Simulation summary

Task: estimate the scalar-relativistic r²SCAN result for an isolated pair of neutral Te and Os atoms (lowest electronic state found, classical scattering by the repulsive part of the potential, Os striking Te at rest, by laboratory energy) (remark: not checked against measurements).
Answer: nuclear stopping cross section (at 249 eV) 681 eV Å², nuclear stopping cross section (at 747 eV) 1350 eV Å², nuclear stopping cross section (at 2491 eV) 2590 eV Å² and nuclear stopping cross section (at 7472 eV) 4370 eV Å²